Ba2BiInSe5 (barium bismuth indium selenide) (Cmc21, no. 36), geometry optimized at the r²SCAN+rVV10 level; CAM-B3LYP; theoretical band-gap energy: 4.16 eV [lab value: optical gap = 1.4 eV (powder, 298 K, diffuse reflectance)]
β-iron(II) sulphate; optB88-vdW; theoretical band-gap energy: 0.30 eV